Calculations on TiBr4 adsorbed on the clean W(110) surface (coverage 0.88 × 10¹⁴ cm⁻², molecular state) with vdW-DF2 (remark: partly dissociated, with a bond stretched by over 18%; at best metastable, as a reacted form is lower in r2SCAN+rVV10) yield a shortest Ti(adsorbate)-W(surface) bond length of 2.68 angstrom.